Calculated properties

cubic Laves phase W$_2$Hf by G₀W₀@r²SCAN → quasiparticle band narrowing at the Fermi energy (G₀W₀ on top of r²SCAN) 2 %, occupied band width W$_{occ}$ (G0W0 starting from r²SCAN) 8.25 eV, quasiparticle renormalization factor Z at E$_F$ from G₀W₀ on top of r²SCAN 0.735
ErNiSn (Pnma), (100) surface, no spin by r2SCAN → surface energy 1.42 J m-2
Sc4SiS2 (Cmc21) by linear response in r²SCAN → electron-phonon coupling constant 0.38
BiPb$_2$NaO$_6$ (R3), (0001) surface plane by r2SCAN → surface energy 0.54 J m-2
Cu$_3$Na$_5$HAs$_4$O$_{16}$ (P$\bar{1}$) by r²SCAN+U → E$_{form}$ -1.58 eV atom⁻¹
Zn$_3$Mg$_2$SeS$_4$ (Cmc2$_1$) by DD-RSH-CAM with spin-orbit coupling → calculated energy band gap 4.30 eV
PbGeTe2 (Pm), temperature: 300 by HSE06 → lattice thermal conductivity along the c axis at room temperature (BTE, HSE06) 1.06 W/(m K)
In2TeSe4 (I4/m) by derived from AMSET without the carriers' screening of phonons (r²SCAN's bands fitted to HSE06's, with spin-orbit coupling), and from the phonons' Boltzmann equation (r²SCAN+rVV10) → peak n-type ZT at 600 K with the lattice thermal conductivity scaled from 300 K 0.357